r2SCAN run on IrSn (Cmcm) finished: formation energy = -0.27 eV/atom
PBEsol run on Co2Ag3Cu2 (C2/m) finished: formation energy = 0.29 eV/atom